First-principles data

## Si2CGe [P3m1], (11-20) surface, film thickness 3.4 Å
r²SCAN results
calculated lowest direct band-gap energy E_dir: 0.897 eV

## ordered GeS0.5Se0.5 [P21/m], 2D form, 3 layers thick
rev-vdW-DF2 results
remark: doubtful
hole effective mass (harmonic mean over directions): 0.695 mₑ

## Bi5SbSe6 [P3m1], Sn_Bi center (site 3 of 5), substitution level 1/15
PBE+D3(BJ) results
calculated E_gap (HOMO-LUMO): 0.000 eV

## ordered InAs0.5P0.5 [P-4m2], Si_As center, substitution level 1/8
PBEsol+D3(BJ) results
remark: doubtful: it includes the strain energy of another functional's geometry
substitution energy: 1.48 eV